First-principles data

crystal	space group	system	method	remark	migration barrier for diffusion along [001] (without zero-point energy) [eV]	migration barrier for diffusion along [001] (with zero-point energy from r2SCAN) [eV]
pentatitanium trisilicide	P63/mcm	chlorine diffusing interstitially	r2SCAN+rVV10 on rescaled r2SCAN geometries	not checked against measurements	3.04	3.03